Calculated properties

Crystal	Case	Functional	Remark	Ground-state IAO charge of N [e]
Si3N4/Al0.25Ga0.75N (polar faces)	N atom (bonded to 3 Si at 1.65 to 1.71 Å; 4.6 Å from the defect's centre; 3.7 Å into the amorphous Si3N4 from the interface at the N face (000-1) of Al0.25Ga0.75N) at an N vacancy (charge -1; 0.8 Å into the Al0.25Ga0.75N from the interface at the N face (000-1) of Al0.25Ga0.75N) in a stack	HSE	one small model of the interface	-1.16